Computed values

Within HSE06 + SOC, electrons as charge carriers in spinel silver molybdate is found to have a thermopower at 600 K for a doping level of 1e+18 cm⁻³ of -626 μV/K, a thermopower at 600 K for a doping level of 1e+19 cm⁻³ of -430 μV/K, a thermopower at 600 K for a doping level of 1e+20 cm⁻³ of -252 μV/K and a thermopower at 600 K for a doping level of 1e+21 cm⁻³ of -145 μV/K. Within r2SCAN + SOC, holes in Hg2ZnO3 (space group Cmc21) (remark: The undoped crystal's own electrons and holes change the coefficient by 10 μV/K or more up to 10²⁰ per cm³ at 300 K, up to 10²⁰ at 600 K and up to 10²¹ at 900 K, and the second set's often at heavier doping and lower temperature too. Those values, of which some even have their sign reversed, hang on the gap, and on giving electrons and holes the same relaxation time. r2SCAN usually makes a gap too narrow. HSE06 gives these bands a gap of 0.08 eV) is found to have a thermopower at 600 K for a doping level of 1e+18 cm⁻³ of -60 μV/K, a thermopower at 600 K for a doping level of 1e+19 cm⁻³ of -48 μV/K, a thermopower at 600 K for a doping level of 1e+20 cm⁻³ of 72 μV/K and a thermopower at 600 K for a doping level of 1e+21 cm⁻³ of 122 μV/K. Within HSE06 + SOC, hole transport in ZrPN3 (space group C2/c, No. 15) is found to have a thermopower at 600 K for a doping level of 1e+18 cm⁻³ of 655 μV/K, a thermopower at 600 K for a doping level of 1e+19 cm⁻³ of 457 μV/K, a thermopower at 600 K for a doping level of 1e+20 cm⁻³ of 264 μV/K and a thermopower at 600 K for a doping level of 1e+21 cm⁻³ of 100 μV/K. Electrons as charge carriers in CaZnSbF (space group P4/nmm, No. 129) was studied in r2SCAN + SOC (remark: The undoped crystal's own electrons and holes change the coefficient by 10 μV/K or more up to 10¹⁸ per cm³ at 600 K and up to 10¹⁹ at 900 K, and the second set's often at heavier doping and lower temperature too. Those values hang on the gap, and on giving electrons and holes the same relaxation time. r2SCAN usually makes a gap too narrow. HSE06 gives these bands a gap of 0.76 eV), where its thermopower at 600 K for a doping level of 1e+18 cm⁻³ equals -242 μV/K, its thermopower at 600 K for a doping level of 1e+19 cm⁻³ equals -255 μV/K and its thermopower at 600 K for a doping level of 1e+20 cm⁻³ equals -83 μV/K. Within HSE06 + SOC, hole transport in Ca3SiN3F (space group C2/c, No. 15) is found to have a thermopower at 600 K for a doping level of 1e+18 cm⁻³ of 778 μV/K, a thermopower at 600 K for a doping level of 1e+19 cm⁻³ of 579 μV/K, a thermopower at 600 K for a doping level of 1e+20 cm⁻³ of 382 μV/K and a thermopower at 600 K for a doping level of 1e+21 cm⁻³ of 190 μV/K. Within HSE06 + SOC, hole transport in glaserite-type K3NaCr2O8 is found to have a thermopower at 600 K for a doping level of 1e+18 cm⁻³ of 857 μV/K, a thermopower at 600 K for a doping level of 1e+19 cm⁻³ of 659 μV/K, a thermopower at 600 K for a doping level of 1e+20 cm⁻³ of 461 μV/K and a thermopower at 600 K for a doping level of 1e+21 cm⁻³ of 263 μV/K. Within r2SCAN + SOC, electrons in BaPt(PO4)2 (space group C2/m) is found to have a thermopower at 600 K for a doping level of 1e+18 cm⁻³ of -759 μV/K, a thermopower at 600 K for a doping level of 1e+19 cm⁻³ of -560 μV/K, a thermopower at 600 K for a doping level of 1e+20 cm⁻³ of -362 μV/K and a thermopower at 600 K for a doping level of 1e+21 cm⁻³ of -164 μV/K. Within r2SCAN + SOC, hole transport in RbSH (rubidium hydrosulfide) (space group P2_1/m, No. 11) is found to have a thermopower at 600 K for a doping level of 1e+18 cm⁻³ of 722 μV/K, a thermopower at 600 K for a doping level of 1e+19 cm⁻³ of 524 μV/K, a thermopower at 600 K for a doping level of 1e+20 cm⁻³ of 330 μV/K and a thermopower at 600 K for a doping level of 1e+21 cm⁻³ of 161 μV/K. Within r2SCAN + SOC, electrons as charge carriers in Ba(OH)2·H2O (space group Pmc2_1, No. 26) is found to have a thermopower at 600 K for a doping level of 1e+18 cm⁻³ of -499 μV/K, a thermopower at 600 K for a doping level of 1e+19 cm⁻³ of -303 μV/K and a thermopower at 600 K for a doping level of 1e+20 cm⁻³ of -128 μV/K. Electrons as charge carriers in InGa3N4 (space group Cm, No. 8) was studied in HSE06 + SOC, where its thermopower at 600 K for a doping level of 1e+18 cm⁻³ equals -358 μV/K, its thermopower at 600 K for a doping level of 1e+19 cm⁻³ equals -173 μV/K and its thermopower at 600 K for a doping level of 1e+20 cm⁻³ equals -53 μV/K. Electrons as charge carriers in warwickite MgScO(BO3) was studied in r2SCAN + SOC, where its thermopower at 600 K for a doping level of 1e+18 cm⁻³ equals -714 μV/K, its thermopower at 600 K for a doping level of 1e+19 cm⁻³ equals -516 μV/K, its thermopower at 600 K for a doping level of 1e+20 cm⁻³ equals -318 μV/K and its thermopower at 600 K for a doping level of 1e+21 cm⁻³ equals -122 μV/K. Hole transport in CdZn3Se4 (space group Amm2, No. 38) was studied in r2SCAN + SOC, where its thermopower at 600 K for a doping level of 1e+18 cm⁻³ equals 600 μV/K, its thermopower at 600 K for a doping level of 1e+19 cm⁻³ equals 404 μV/K, its thermopower at 600 K for a doping level of 1e+20 cm⁻³ equals 223 μV/K and its thermopower at 600 K for a doping level of 1e+21 cm⁻³ equals 90 μV/K. Holes in Bi2(SeO3)2(SeO4) (space group C2/c) was studied in r2SCAN + SOC (remark: The holes are so heavy that they may hop rather than move in bands, which the calculation assumes), where its thermopower at 600 K for a doping level of 1e+18 cm⁻³ equals 776 μV/K, its thermopower at 600 K for a doping level of 1e+19 cm⁻³ equals 578 μV/K, its thermopower at 600 K for a doping level of 1e+20 cm⁻³ equals 380 μV/K and its thermopower at 600 K for a doping level of 1e+21 cm⁻³ equals 181 μV/K. Within HSE06 + SOC, holes in V2O5 (space group Cc) is found to have a thermopower at 600 K for a doping level of 1e+18 cm⁻³ of 752 μV/K, a thermopower at 600 K for a doping level of 1e+19 cm⁻³ of 554 μV/K, a thermopower at 600 K for a doping level of 1e+20 cm⁻³ of 356 μV/K and a thermopower at 600 K for a doping level of 1e+21 cm⁻³ of 164 μV/K. Within r2SCAN + SOC, hole transport in LaBiO3 (space group Pnma, No. 62) is found to have a thermopower at 600 K for a doping level of 1e+18 cm⁻³ of 622 μV/K, a thermopower at 600 K for a doping level of 1e+19 cm⁻³ of 424 μV/K, a thermopower at 600 K for a doping level of 1e+20 cm⁻³ of 232 μV/K and a thermopower at 600 K for a doping level of 1e+21 cm⁻³ of 81 μV/K. Within HSE06 + SOC, hole transport in BaCaZnP2 (space group Cmc2_1, No. 36) is found to have a thermopower at 600 K for a doping level of 1e+18 cm⁻³ of 599 μV/K, a thermopower at 600 K for a doping level of 1e+19 cm⁻³ of 402 μV/K, a thermopower at 600 K for a doping level of 1e+20 cm⁻³ of 216 μV/K and a thermopower at 600 K for a doping level of 1e+21 cm⁻³ of 71 μV/K. Electrons in Zr2NiP2 (space group P63/mmc) was studied in HSE06 + SOC, where its thermopower at 600 K for a doping level of 1e+18 cm⁻³ equals -16 μV/K, its thermopower at 600 K for a doping level of 1e+19 cm⁻³ equals -16 μV/K, its thermopower at 600 K for a doping level of 1e+20 cm⁻³ equals -18 μV/K and its thermopower at 600 K for a doping level of 1e+21 cm⁻³ equals -30 μV/K. Hole transport in Sc2Ti2O7 (space group C2/m, No. 12) was studied in r2SCAN + SOC, where its thermopower at 600 K for a doping level of 1e+18 cm⁻³ equals 796 μV/K, its thermopower at 600 K for a doping level of 1e+19 cm⁻³ equals 598 μV/K, its thermopower at 600 K for a doping level of 1e+20 cm⁻³ equals 400 μV/K and its thermopower at 600 K for a doping level of 1e+21 cm⁻³ equals 209 μV/K. Hole transport in TmPdAs (space group Pnma, No. 62) was studied in HSE06, where its thermopower at 600 K for a doping level of 1e+18 cm⁻³ equals -7 μV/K, its thermopower at 600 K for a doping level of 1e+19 cm⁻³ equals 15 μV/K and its thermopower at 600 K for a doping level of 1e+20 cm⁻³ equals 61 μV/K. Hole transport in rock-salt magnesium oxide was studied in HSE06 + SOC, where its thermopower at 600 K for a doping level of 1e+18 cm⁻³ equals 790 μV/K, its thermopower at 600 K for a doping level of 1e+19 cm⁻³ equals 592 μV/K, its thermopower at 600 K for a doping level of 1e+20 cm⁻³ equals 394 μV/K and its thermopower at 600 K for a doping level of 1e+21 cm⁻³ equals 206 μV/K. Hole transport in NaCl-type cadmium sulphide was studied in HSE06 + SOC, where its thermopower at 600 K for a doping level of 1e+18 cm⁻³ equals 800 μV/K, its thermopower at 600 K for a doping level of 1e+19 cm⁻³ equals 602 μV/K, its thermopower at 600 K for a doping level of 1e+20 cm⁻³ equals 404 μV/K and its thermopower at 600 K for a doping level of 1e+21 cm⁻³ equals 205 μV/K. Electrons in Cs2NaGaF6 (space group R-3m) was studied in r2SCAN + SOC, where its thermopower at 600 K for a doping level of 1e+18 cm⁻³ equals -494 μV/K, its thermopower at 600 K for a doping level of 1e+19 cm⁻³ equals -298 μV/K and its thermopower at 600 K for a doping level of 1e+20 cm⁻³ equals -124 μV/K. Hole transport in BiScTeO6 (space group P-31c, No. 163) was studied in r2SCAN + SOC, where its thermopower at 600 K for a doping level of 1e+18 cm⁻³ equals 532 μV/K, its thermopower at 600 K for a doping level of 1e+19 cm⁻³ equals 336 μV/K, its thermopower at 600 K for a doping level of 1e+20 cm⁻³ equals 165 μV/K and its thermopower at 600 K for a doping level of 1e+21 cm⁻³ equals 83 μV/K. Hole transport in Bi2O2S (bismuth oxysulfide) (space group P-3m1, No. 164) was studied in HSE06 + SOC, where its thermopower at 600 K for a doping level of 1e+18 cm⁻³ equals 705 μV/K, its thermopower at 600 K for a doping level of 1e+19 cm⁻³ equals 507 μV/K, its thermopower at 600 K for a doping level of 1e+20 cm⁻³ equals 316 μV/K and its thermopower at 600 K for a doping level of 1e+21 cm⁻³ equals 149 μV/K.